Simulation summary

Within r²SCAN, the (510) Fe$_{3}$Sn$_{4}$ surface (C2/m) is found to have a surface energy of 0.99 J/m2.